Calculated properties

Formula; Space group; Case; Functional; Electron affinity [eV]
(112̄0)-oriented rhombohedral Al₅PAs₃Sb surface; R3m; 8.1 Å thick film; PBE+D3(BJ); 4.17